First-principles data

DFT-LDA predicts that monoclinic CoAgCu$_4$ (space group Pm) (remark: doubtful: it includes the strain energy of another functional's geometry) has an energy of formation of 0.17 eV/atom.

PET-OMat-S (machine-learned potential) gives orthorhombic Pd$_2$InAs (space group Pmn2$_1$) an energy of formation of -0.43 eV/atom.

SevenNet-l3i5 (machine-learned potential) predicts that tetragonal HfCoB$_2$ (space group I$\bar{4}$m2) (remark: doubtful: it relaxed to a cell whose proportions differ from the given one's by over 8%) has an energy of formation of -0.48 eV/atom.

MACE-MPA-0 (machine-learned potential) predicts that tetragonal Si$_2$GeSn (space group P$\bar{4}$m2) has an energy of formation of 0.11 eV/atom.